With r2SCAN on HSE06 geometries, we obtain for Mg on Al's site next to a vacancy of Al in alpha-Al2O3 (R-3c) (charge -1, spin 1/2, about C1 symmetry, nucleus: Al with 6 O at 1.82 to 1.99 Å, 1.92 Å from the atom with the most spin) (remark: the ground state is unsure; the isotropic part lacks core polarization) an isotropic ²⁷Al hyperfine coupling a of -20.6 MHz and an axial ²⁷Al hyperfine coupling b (A∥ = a + 2b) of 0.90 MHz.